We ran rev-vdW-DF2 on the formation of SiH* and hfac* from SiHOC(CF3)(CHC(CF3)(O))* on the (111) facet of Cu (hfac: hexafluoroacetylacetonate) (remark: this method missed its lab check) and found that its activation barrier from the adsorbed reactant is 0.50 eV.

When Sr-substituted m-phase HfO2 (P21/c) with a Sr cation fraction of 6.25% and a compensating O-vacancy fraction of 3.12% (lattice-matched to the polar phase's (111) plane under 0% biaxial strain, own minimum-energy orientation, cation disorder from a single Hf30Sr2O62 SQS) is calculated with HSE06 on r²SCAN+rVV10 geometries (remark: not checked against measurements; the monoclinic phase is strongly distorted), the calculated band gap (counting any defect levels) is 5.2 eV.

When the reaction Al(CH3CH(CH2)CH3)(hfac)* → Al(hfac)* + CH3CH(CH2)CH3* on Al-terminated θ-CuAl2(001) (hfac: hexafluoroacetylacetonate) is calculated with r²SCAN+rVV10//rev-vdW-DF2 (remark: this method puts whole depositions too far uphill), the reaction energy (each species adsorbed separately) is 0.98 eV.

When an O atom (bonded to 3 In; to 4 In without the defect; 1.99 Å from the defect) at an O vacancy (charge +2; the missing O was bonded to 4 In; nearest metals In at 2.0 Å, In at 2.4 Å, In at 2.5 Å, In at 2.7 Å and In at 3.2 Å) in amorphous In2O3 is calculated with LAK on r²SCAN geometries (remark: such values missed their lab check; a learned potential made the glass; includes a lasting rearrangement of the glass), the quadrupole coupling C_Q of ¹⁷O is 4.39 MHz.

We ran unimolecular rate theory on PBE0-D3(BJ) on gaseous CH3N(CH3)CH2CHCH2 (10 Pa in a N2 background of 100 Pa) (remark: the same calculation in ωB97M-V missed its lab check on main-group rates; faster routes may be missing) and found that its log10 of an upper bound on the total one-step unimolecular decomposition rate in s⁻¹ (100 °C) is -15.3, its log10 of an upper bound on the total one-step unimolecular decomposition rate in s⁻¹ (200 °C) is -8.0, its log10 of an upper bound on the total one-step unimolecular decomposition rate in s⁻¹ (300 °C) is -3.2, its log10 of an upper bound on the total one-step unimolecular decomposition rate in s⁻¹ (400 °C) is 0.2 and its temperature at which an upper bound on the total one-step unimolecular decomposition rate reaches 0.01 s⁻¹ is 330 °C.

When the gas-phase dissociation As(NMe2)2⁻ → As(NMe2) + NMe2⁻ is calculated with ωB97M-V//ωB97X-D3(BJ) (remark: not checked against measurements; a ground state's spin is unsure), the dissociation energy at 0 K is 2.74 eV.

When Au migration by the interstitial mechanism in β-Si3N4 [P63/m] (path: the lowest for long-range travel along one line, charge +1) is calculated with DFT (PBEsol) (remark: not checked against measurements), the migration barrier is 0.24 eV, the migration volume (positive if pressure raises the barrier) is 0.1 Å³, the slope of the migration barrier with tensile biaxial strain in the (001) plane is -17 meV/% and the slope of the migration barrier with tensile strain under uniaxial stress along [100] is -5 meV/%.

We ran RPBE//rev-vdW-DF2 on CH(ads) → C(ads) + H(ads) on Ir(211) (remark: not checked against measurements) and found that its reaction energy (each species adsorbed separately) is 0.12 eV.